Computed values

Crystal	Symmetry	System	Method	Remark	Result
the reaction Zn(C2H5)* → Zn* + C2H5* on Ru(0001)	-	-	RPBE//rev-vdW-DF2	-	activation barrier from the adsorbed reactant 0.75 eV
H-transfer step from adsorbed CH2CHCH to the Ir(211) surface, CH2CHCH* → CH2CHC* + H*	-	-	optB88-vdW//rev-vdW-DF2	not checked against measurements	reaction energy (each species adsorbed separately) -0.14 eV
molecular O2 interstitial defect in a-InGaZnO4	-	-	DD-PBE0	a learned potential made the glass; not checked against measurements, and a related check on crystals missed	standard deviation over sites beside voids of the effective correlation energy U 0.49 eV
gaseous TiCl3(OMe)	-	-	PBE0-D3(BJ)	-	dipole moment 3.69 D; HOMO energy -9.08 eV; calculated HOMO-LUMO gap 6.19 eV; zero-point energy 121.2 kJ/mol; standard entropy at 298 K 402 J/(mol K); harmonic wavenumber of the strongest infrared band 1230 cm-1
V substituted at the Ti position in non-crystalline TiN	-	avg. over sites	RPBE on r²SCAN geometries	not checked against measurements; a learned potential made the glass	substitution energy (against bulk V and bulk Ti) 1.12 eV
hydroxylated monoclinic HfO2 (-111) facet with 2.3 terminal OH and 2.3 μ-OH groups per nm²	-	C atom (bonded to O and 2 C) of intact adsorbed hexafluoroacetylacetone (enol), adsorbate coverage of 0.76 per nm²	HSE06 ΔSCF on r²SCAN+rVV10 geometries	its lab check passed, but had no case like this; at best metastable, as a reacted form is lower; a bond of the surface opens	core-level C 1s binding energy (from the vacuum level of the adsorbate-free surface, calibrated to one measured line) 292.34 eV
α-SnO	P4/nmm, No. 129	substitutional Au impurity at the Sn site	DD-RSH-CAM	a charge may not be stable; this method missed its lab check	lowest stable charge -2 e
NiSi	Pnma	free-standing 0.84 nm thick (001) film, 12 atomic layers, both faces Si-terminated and cut 0.59 Å above the next Ni layer, with 5.9 O atoms/nm² adsorbed in an ordered layer on the top face, 300 K, current along [100]	RPBE on rescaled r²SCAN geometries	not checked against measurements; for the clean film: a slightly lower magnetic state may exist	ratio to the clean film's ballistic conductance (along the same crystal direction) 0.834